DFT results

α-quartz SiO2 in #154, defect pair of an interstitial hydrogen atom and a carbon substitutional on oxygen, charge 0, spin 1/2, about C1 symmetry, nucleus: O with 2 Si at 1.61 to 1.62 Å, 2.85 Å from the atom with the most spin by DD-PBE0 on HSE06 geometries → ¹⁷O isotropic hyperfine coupling constant -3.52 MHz, ¹⁷O dipolar hyperfine coupling T (A∥ = a_iso + 2T) -3.24 MHz, ¹⁷O NQCC -5.30 MHz, integrated spin magnetization in the atom's Voronoi volume 0.018 electrons